Calculated properties

interstitial Si near the interface of HfO2/SiO2 on Si(001) (2.2 Å into the amorphous SiO2 from interface 2, the first interface of SiO2 with HfO2, bonded to 4 O at charge +2, bonded to 2 O at charge 0) was studied in TASK (remark: one site in one model; one charge is only metastable; includes a wider rearrangement of the stack; the defect moves or rebonds away from this site; not converged with the cell's size; its depth differs with its charge; the same calculation in HSE06 missed its lab check), where its transition level above valence band of Si (+2/+1) equals 1.27 eV.